Computed values

* the reaction Rh(EtCp)(chd)* → Rh(EtCp)* + chd* on Rh(111) precovered with 7.6 O per nm², 1.57 nm² cell, chd: 1,3-cyclohexadiene: RPBE//rev-vdW-DF2 (remark: the layer has a lower arrangement that the search missed; counts from the reactant's rearranged layer; the top may be too high, as its layer is in a higher form than the reactant's; the search may have missed a lower arrangement of the layer; DFT didn't follow the whole path; it binds differently on the clean surface) ΔE_a,app (covered − clean), with gas-phase reference states -1.73 eV
* HfBr4 adsorbed on Hf/N-terminated HfN(100): RPBE//rev-vdW-DF2 (remark: the same calculation in rev-vdW-DF2 missed its lab check on binding energies) adsorption free energy in the harmonic approximation at 200 °C and 10 Pa -1.16 eV, adsorption free energy in the harmonic approximation at 300 °C and 10 Pa -0.87 eV, adsorption free energy in the harmonic approximation at 400 °C and 10 Pa -0.59 eV
* a 6-atom Au cluster on β-Si3N4(10-10) with 4.5 NH2 and 4.5 NH per nm², unreacted with the surface: GGA-PBEsol (remark: the same calculation in r2SCAN+rVV10 missed its lab check) E(heaped or upright) − E(flat-lying) 0.14 eV
* Sn atom dissolved interstitially in amorphous NbN, initial guess: largest voids, structure relaxed, mean across sites: RPBE on r2SCAN geometries (remark: the same calculation in r2SCAN missed its lab check; a learned potential made the glass; the glass settled further at some sites; single hops understate the barrier to diffusion) energy barrier of the most facile single hop 1.76 eV
* the aqueous cleavage of the Si-N bond of SiF3-NHSi(OH)3 (a cluster model of silicon nitride) by water, 3 further explicit waters, in pure water, associative path: ωB97M-V/C-PCM//B3LYP-D4 (remark: this method missed its lab check) G(product complex) − G(separated reactants) at 25 °C -48.2 kJ/mol
* (CH₃)₂NNH₂(ads) → CH₃N(CH₂)NH₂(ads) + H(ads) on Ru(0001) at a F precoverage of 11.8 nm⁻², slab cell with a surface area of 1.02 nm²: harmonic transition-state theory on r2SCAN+rVV10//rev-vdW-DF2 (remark: the same calculation in rev-vdW-DF2 missed its lab check on clean surfaces' barriers; the barrier may be too high, as the path starts above the reactants' lowest state; any barrier to entering the layer is left out; may be too fast, as any rise to the separated fragments isn't counted) log10(s_r) at 300 °C, with s_r the reactive sticking coefficient without blocking by the layer 0.0
* clean Si₀.₂₅Ge₀.₇₅(001)(2×1), band of the Si-H stretch of SiH bonded to two Ge and Si (one mode per cell) at the reacting site after the step AsH3(g) → AsH2* + H* (at the two atoms of one dimer (bare Si and bare Si)), 2.5 nm² per periodic cell: r2SCAN+rVV10 (remark: the product may have lower forms) mean bond length ⟨r⟩ of the stretching bonds 1.492 Å, Cartesian spring constant between the bonded atoms along the internuclear axis 16.3 eV/Å²
* alpha-cristobalite SiO₂ (101) surface carrying 4.9 × 10¹⁴ single silanols/cm², band of the O-H stretch of weakly hydrogen-bonded OH bonded to Si (the lower in wavenumber of 2 such; 2 modes per cell) at the reacting site before the step O-H* + HfCp(NMe2)3 → O-Hf(C5H5)(NMe2)2* + HNMe2, 1.6 nm² per periodic cell: r2SCAN+rVV10 mean bond length ⟨r⟩ of the stretching bonds 0.968 Å, Cartesian spring constant between the bonded atoms along the internuclear axis 47.1 eV/Å², HB length (H...O) 2.30 Å
* ferroelectric lithium metaniobate in R3c, gadolinium-for-niobium substitution: DD-RSH-CAM d_NN(Gd–O) at q = +4 2.20 Å, displacement of Gd from the lattice site in charge state +4 0.33 Å, d_NN(Gd–O) at q = -2 2.18 Å, displacement of Gd from the lattice site in charge state -2 0.01 Å
* Si–H bond-breaking reaction of Si(OSiH₃)₂(SiH₃)–H, a cluster model for native SiO_x on Si, with NH₂O⁻(aq), with 3 extra explicit water molecules and 1 M etchant, via an associative route: ωB97M-V/C-PCM//B3LYP-D4 (remark: this method missed its lab check) G_rel of the reactant complex (RC) at 25 °C, with the infinitely separated reactants set to zero 27.6 kJ/mol, G_rel of the intermediate (adduct, 25 °C, separated reactants as reference) -25.5 kJ/mol, Gibbs free energy ΔG at 25 °C of the second transition state, in which the Si–H bond breaks and hydrogen is transferred, referenced to infinitely separated reactants 27.0 kJ/mol, G(product complex) − G(separated reactants) at 25 °C -110.6 kJ/mol
* the reaction SiOC(CF3)(CHC(CF3)(O))* → hfac* + Si* on Ir(100), hfac: hexafluoroacetylacetonate: RPBE//rev-vdW-DF2 reaction barrier measured from the adsorbed reactant 0.75 eV
* hydroxylated m-HfO₂(1̄11) with terminal and bridging OH coverages of 2.3 and 2.3 nm⁻², C atom (in a molecule with no bond to the surface; bonded to 3 C and Ru; one of 2 alike) of intact adsorbed Ru(EtCp)2, adsorption density 0.76 nm⁻²: HSE06 ΔSCF on r2SCAN+rVV10 geometries (remark: not checked against measurements) core-level C 1s binding-energy shift (relative to C bonded to 3 C and Ru in gaseous Ru(EtCp)2) -0.22 eV
* aqueous Si-O scission with HF as the etching species (SiF₃-OSiH₃ cluster for SiO₂), 1 further explicit water, etchant at 1 mol/L, associative path: ωB97M-V/SMD//B3LYP-D4 (remark: this method missed its lab check; no saddle was found, so a constrained structure stands in for it) TS3 free energy vs. free reactants (Si-O bond rupture, 25 °C) 35.5 kJ/mol
* gas-phase proton-transfer reaction Zr(OH)F₃ + H₂O → Zr(OH)₂F₂ + HF: PW6B95-D3(BJ)//ωB97X-D3(BJ) (remark: the same calculation in ωB97M-V missed its lab check on activation energies; the saddle lies below the separated products) activation enthalpy at 298 K relative to the separated reactants on the singlet surface 12.5 kJ/mol
* Si vacancy near the interface in a HfO₂/SiO₂/Si(110) stack, at a depth of 6.5 Å in the Si from interface 1, between its upper (110) surface and SiO₂, site bound to 4 Si: HSE (remark: one site in one model; one charge is only metastable; a nearby site is lower; a lower state of another sort isn't counted; this method missed its lab check) vertical trap level E_T − E_V(Si) for charge +2 → +1 -0.07 eV, lattice relaxation energy following the vertical +2 → +1 transition 0.13 eV, vertical trap level E_T − E_V(Si) for charge +1 → +2 -0.38 eV, lattice relaxation energy following the vertical +1 → +2 transition 0.18 eV, offset ΔQ of the potential energy minima in the configuration coordinate diagram, +2/+1 2.1 amu^½ Å
* the reaction SiCl2F2* → SiClF2* + Cl* on Si-terminated HfSi(210) (axes b < c < a): RPBE//rev-vdW-DF2 (remark: not checked against measurements) reaction energy for separately adsorbed reactants and products -1.48 eV